PbFe₂(AsO₄)₂(OH)₂ in C2/m (for T = 300 K) was studied in r2SCAN+U, where its median mean free path of heat-carrying phonons equals 6.0 nm, its median group velocity vg of the heat carriers equals 2.2 km/s and its median relaxation time of heat-carrying phonons equals 4.1 ps.

Within r2SCAN, CuGeON in Pmc2₁ (for T = 300 K) is found to have a median mean free path of heat-carrying phonons of 81 nm, a median group velocity vg of the heat carriers of 2.9 km/s and a median relaxation time of heat-carrying phonons of 24 ps.

IrF₃ in Fd3̄m (for T = 300 K) was studied in r2SCAN, where its median mean free path of heat-carrying phonons equals 19 nm, its median group velocity vg of the heat carriers equals 2.0 km/s and its median relaxation time of heat-carrying phonons equals 9.4 ps.

Ba3Lu4O9 in R3 (at 300 K) was studied in r2SCAN, where its median mean free path of heat-carrying phonons equals 9.1 nm, its median group velocity vg of the heat carriers equals 2.1 km/s and its median relaxation time of heat-carrying phonons equals 3.3 ps.

Within r2SCAN+U, Ni₄TiGeO₈ in F4̄3m (for T = 300 K) is found to have a median mean free path of heat-carrying phonons of 130 nm, a median group velocity vg of the heat carriers of 3.7 km/s and a median relaxation time of heat-carrying phonons of 31 ps.

Within r2SCAN+U, LaCrIrO₆ in P3̄1c (for T = 300 K) is found to have a median mean free path of heat-carrying phonons of 16 nm, a median group velocity vg of the heat carriers of 2.5 km/s and a median relaxation time of heat-carrying phonons of 6.9 ps.

Within r2SCAN+U+rVV10, Cs₃Mo₂Br₉ in P6₃/mmc (for T = 300 K) is found to have a median mean free path of heat-carrying phonons of 9.8 nm, a median group velocity vg of the heat carriers of 1.3 km/s and a median relaxation time of heat-carrying phonons of 6.8 ps.

ZnPtF₆ in P3̄1c (for T = 600 K) was studied in r2SCAN, where its median mean free path of heat-carrying phonons equals 10 nm, its median group velocity vg of the heat carriers equals 2.0 km/s and its median relaxation time of heat-carrying phonons equals 4.8 ps.